formula & symmetry & theory & volume [Å³ per atom] \\
\hline
Ag1 B3 Mg2 & R-3m & r2SCAN & 11.7 \\